First-principles data

Q: What does WC give for HfTaNbAu (I4/mmm, #139) (remark: doubtful: it includes the strain energy of another functional's geometry)?
A: The enthalpy of mixing ΔH_mix from the P4/mmm end members Ta2NbAu and Hf2NbAu is -6.810 meV atom⁻¹.